DFT results

RuCo4Al5 in P4/mmm, no. 123, (110) surface plane, t_film = 8.1 Å by r2SCAN -> surface formation energy 2.45 J m⁻²
ScZr5N6 in C2/m, no. 12, (010) surface plane, t_film = 9.6 Å by LDA (remark: doubtful: it includes the strain energy of another functional's geometry) -> surface formation energy 3.23 J m⁻²